First-principles data

| Compound | Space group | Method | Remark | Net moment [μB/atom] |
|---|---|---|---|---|
| monoclinic BaCu2(AsO4)2 | P2_1/c | DFT-r2SCAN | - | 0.00 |
| monoclinic RbV3O8 | P2_1/m | DFT-r2SCAN | - | 0.00 |
| Cr3AlC2 MAX phase | P6_3/mmc | DFT-PBEsol | - | 0.20 |
| cubic stannic sulfide | Fd-3m | DFT-r2SCAN | - | 0.00 |
| NiNb3Se6 | P6322 | DFT-r2SCAN | - | 0.00 |
| V2(SO4)3 | R-3 | r2SCAN+U | - | 0.24 |
| TbCrO4 | I41/amd | DFT-HSE06 | 4f moments left out; the magnetic order is undecided | 0.17 |
| Au2Ga3 | P63/mmc | DFT-r2SCAN | - | 0.00 |
| rhombohedral MgCrTi(PO4)3 | R3c | r2SCAN+U | the magnetic order is undecided | 0.17 |
| rhombohedral ordered Hg0.2Cd0.8Se | R3m | r2SCAN+rVV10 | - | 0.00 |
| thortveitite-type dizinc pyrophosphate | - | DFT-r2SCAN | - | 0.00 |
| Mn3FeSi4 | R3 | DFT-r2SCAN | - | 0.90 |
| orthorhombic Ba2Ag3Ga | Imm2 | r2SCAN+rVV10 | - | 0.09 |
| Ta3GaC2 | P63/mmc | DFT-r2SCAN | - | 0.00 |
| rhombohedral Co3Te8 | R-3 | DFT-r2SCAN | the magnetic order is undecided | 0.09 |
| tetragonal ordered CdSn0.5Ge0.5As2 | I-4 | DFT-r2SCAN | - | 0.00 |
| hexagonal Ta3S4 | P6_3/m | r2SCAN+rVV10 | - | 0.00 |
| orthorhombic Sc2AlB6 | Pbam | DFT-r2SCAN | - | 0.00 |
| monoclinic Sc2Ti2O7 | C2/m | DFT-r2SCAN | - | 0.00 |
| B1 zirconium(III) nitride | - | vdW-DF-cx | - | 0.00 |
| monoclinic Ho2Re2C3 | C2/m | DFT-r2SCAN | 4f moments left out | 0.00 |
| rhombohedral Ta2W2O11 | R-3m | r2SCAN+D4 | - | 0.00 |
| Hf6CoBi2 | P-62m | DFT-r2SCAN | - | 0.00 |
| tetragonal Zn5OSe4 | I-4m2 | DFT-r2SCAN | - | 0.00 |